r²SCAN gives a (01-12) slab of KNi12B6 (space group R-3m) (non-spin-polarized) a surface energy γ of 2.06 J/m².
r2SCAN+rVV10 predicts that a (111) slab of half-Heusler VRuSb (remark: may be polar) has a surface energy γ of 2.12 J/m².
r²SCAN predicts that a (101) slab of BaLu2NiO5 (space group P4/mbm) (non-spin-polarized) has a surface energy γ of 1.38 J/m².
r²SCAN predicts that a (001) slab of TlHf2ZrS6 (space group C2/m) has a surface energy γ of 0.11 J/m².
r2SCAN+rVV10 predicts that a (11-1) slab of K2Zn3O4 (space group C2/c) has a surface energy γ of 0.85 J/m².
GGA-PBE predicts that a (10-12) slab of IrB (space group P63/mmc) has a surface energy γ of 1.88 J/m².
r²SCAN predicts that a (102) slab of TiPdPt2 (space group P4/nmm) has a surface energy γ of 2.01 J/m².
r2SCAN+rVV10 predicts that a (100) slab of LiLu2Os (space group Fm-3m) (alt. termination) has a surface energy γ of 1.80 J/m².
r²SCAN predicts that a (0001) slab of Mo2GaC MAX phase has a surface energy γ of 2.37 J/m².
r2SCAN+rVV10 gives a (21-30) slab of Ba3ScTe2S3 (space group P63/mcm) a surface energy γ of 0.65 J/m².
r2SCAN+rVV10 predicts that a (100) slab of orthorhombic CaZrO3 (space group Pnma) has a surface energy γ of 1.58 J/m².
GGA-PBE gives a (10-11) slab of NpB2 (space group P6/mmm) a surface energy γ of 2.25 J/m².